Simulation summary

formula  space group  functional  remark  ratio of bulk to shear moduli (K/G)  vl [km/s]  transverse wave speed cT [km/s]  average sound velocity [km/s]  Debye temperature [K]  κ_min [W/(m K)]
La2Fe2Si2C  C2/m, No. 12  DFT-r2SCAN  metallic, and in good metals electrons carry most of the heat  1.58  5.01  2.94  3.25  367  0.87
MnSb4Se7  C2/m  r²SCAN+rVV10  -  1.69  3.21  1.85  2.05  205  0.43